Calculated properties

## ScTaSb2Cl2 (No. 10), under 6 GPa
PBE+D3(BJ) results
unit cell dimension a: 6.234 Å
length of lattice vector b: 3.066 Å
cell length c: 6.485 Å
ρ: 7.257 g/cm3
average distance from each atom to its closest neighbor: 2.599 Å
distance from chlorine to the closest atom in its first coordination shell: 2.488 Å

## Na4CuO3 (No. 9)
DFT-LDA results
largest local magnetic moment (spin contribution): 0.451 Bohr magnetons